Calculated properties

Task: estimate the r²SCAN+rVV10 result for Ca3Pb2SnTe6 in C2/m.
Answer: magnetic moment per atom 0.00 Bohr magnetons per atom